Calculated properties

formula; system; method; remark; result
amorphous Si88Ti12 oxide; -; r2SCAN+rVV10; "a learned potential made the glass; the cells have voids"; "harmonic heat capacity (100 K) 0.259 J/(g K); harmonic heat capacity (150 K) 0.405 J/(g K); harmonic heat capacity (200 K) 0.529 J/(g K); harmonic heat capacity (250 K) 0.633 J/(g K); harmonic heat capacity (300 K) 0.721 J/(g K); harmonic heat capacity (400 K) 0.854 J/(g K)"
a-In0.19Ge0.1S0.71; -; r2SCAN+rVV10; a learned potential made the glass; "density 3.362 g/cm³; Young's modulus 25.588 GPa; mean coordination 2.973; mean bond length 2.403 Å; formation energy -0.331 eV/atom"
GeO glass (atomic ratio Ge:O = 33.3:66.7); Gd substitutional on Ge, mean over sites, Fermi level at the valence band's top, against hcp Gd and Ge; r²SCAN; "the same calculation in HSE06 failed its lab check; a learned potential made the glass"; "formation energy (charge 0) -2.26 eV; formation energy (charge -1) -0.90 eV"
amorphous boron-carbon-hydrogen (48 at.% B, 37 at.% C and 15 at.% H, density 2.484 g/cm³); -; r2SCAN+rVV10; "a learned potential made the glass; the glass is under strong stress; this method failed its lab check; its conductivities tend to be low"; "Allen-Feldman thermal conductivity (100 K) 0.459 W/(m K); Allen-Feldman thermal conductivity (150 K) 0.828 W/(m K); Allen-Feldman thermal conductivity (200 K) 1.17 W/(m K); Allen-Feldman thermal conductivity (250 K) 1.45 W/(m K); Allen-Feldman thermal conductivity (400 K) 2.00 W/(m K); Allen-Feldman thermal conductivity (500 K) 2.20 W/(m K)"